DFT results

Cd₂B₂O₅ [P1̄] by Boltzmann equation in r2SCAN -> share of the lattice thermal conductivity that is tunnelling between modes in r2SCAN at 300 K 16.31 %, ratio of the best direction's lattice thermal conductivity to the worst's at 300 K by the Boltzmann equation in r2SCAN 1.54, lattice thermal conductivity in its worst direction at 300 K by the Boltzmann equation in r2SCAN 1.99 W/(m K), mean width of the phonons, as a share of their frequency, in r2SCAN at 300 K 4.2 %, mean lattice thermal conductivity at 300 K by the Boltzmann equation in r2SCAN 2.42 W/(m K)
BaHCl [P4/nmm] by Boltzmann equation in r2SCAN -> share of the lattice thermal conductivity that is tunnelling between modes in r2SCAN at 300 K 2.49 %, ratio of the best direction's lattice thermal conductivity to the worst's at 300 K by the Boltzmann equation in r2SCAN 1.63, lattice thermal conductivity in its worst direction at 300 K by the Boltzmann equation in r2SCAN 2.52 W/(m K), mean width of the phonons, as a share of their frequency, in r2SCAN at 300 K 2.5 %, mean lattice thermal conductivity at 300 K by the Boltzmann equation in r2SCAN 3.59 W/(m K)